First-principles data

aqueous Ge-Si scission with F⁻ as the etching species (Ge(SiH3)(OH)F-SiH3 cluster for SiGe), associative attack at 1 molar etchant, with 3 more water molecules included explicitly
functional: LC-ωPBE-D3(BJ)/SMD//B3LYP-D4
remark: this method missed its lab check; the change with temperature is unreliable; B3LYP-D4 and ωB97M-V disagree, so the saddle may be misplaced; ωB97M-V's barriers for Ge and SiGe are far above those from measured etch rates
log10 of the Eyring rate per bond in s⁻¹ (80 °C, 1 mol/L of etchant): -10.6